DFT results

LuHf2TaO8 (space group C2) was studied in DFT-r2SCAN, where its formation enthalpy equals -3.6 eV per atom.

Within DFT-r2SCAN, TlIn2GaTe4 (space group I222) is found to have a formation enthalpy of -0.4 eV per atom.